First-principles data

r2SCAN run on trigonal LaAuAs [P3m1, no. 156] finished: L* (CIELAB colour) = 73, a* coordinate in CIELAB color space = 0.00, b* (CIELAB color) = 6, chroma C* = 6
r2SCAN run on CsCl-type YbZn finished: L* (CIELAB colour) = 76, a* coordinate in CIELAB color space = 6, b* (CIELAB color) = 2, chroma C* = 6
r2SCAN run on triclinic CuZnGa3 [P-1, no. 2] finished: L* (CIELAB colour) = 75, a* coordinate in CIELAB color space = -2, b* (CIELAB color) = -8, chroma C* = 8
r2SCAN run on V2MnCo9 [P4/mmm] finished: L* (CIELAB colour) = 83, a* coordinate in CIELAB color space = 2, b* (CIELAB color) = 0.00, chroma C* = 2
r2SCAN run on monoclinic Y2Pd3Ag2 [C2/m, no. 12] finished: L* (CIELAB colour) = 76, a* coordinate in CIELAB color space = 1, b* (CIELAB color) = 8, chroma C* = 8
r2SCAN run on orthorhombic Cu6Au5Zn [Immm, no. 71] finished: L* (CIELAB colour) = 85, a* coordinate in CIELAB color space = 4, b* (CIELAB color) = 12, chroma C* = 13
r2SCAN run on monoclinic Ir3PdSn4 [P2/m, no. 10] finished: L* (CIELAB colour) = 79, a* coordinate in CIELAB color space = 0.00, b* (CIELAB color) = 6, chroma C* = 6
r2SCAN run on tetragonal Ca2Rh2Sn [P4/mbm, no. 127] finished: L* (CIELAB colour) = 76, a* coordinate in CIELAB color space = -2, b* (CIELAB color) = -3, chroma C* = 4
r2SCAN run on cubic Rb2CdPuO6 [Fm-3m, no. 225] finished: L* (CIELAB colour) = 52, a* coordinate in CIELAB color space = 0.00, b* (CIELAB color) = -16, chroma C* = 16
r2SCAN run on Ta2Nb5Ga [I4/mmm] finished: L* (CIELAB colour) = 82, a* coordinate in CIELAB color space = 2, b* (CIELAB color) = 9, chroma C* = 10
r2SCAN run on tetragonal Zr2Al [I4/mcm, no. 140] finished: L* (CIELAB colour) = 78, a* coordinate in CIELAB color space = -3, b* (CIELAB color) = 3, chroma C* = 4
r2SCAN run on hexagonal HfOsSi [P-62m, no. 189] finished: L* (CIELAB colour) = 72, a* coordinate in CIELAB color space = -3, b* (CIELAB color) = -7, chroma C* = 7